Simulation summary

At the r²SCAN level, CsOH (caesium hydroxide) (#36) shows a crystal cohesive energy of 3.36 eV per atom.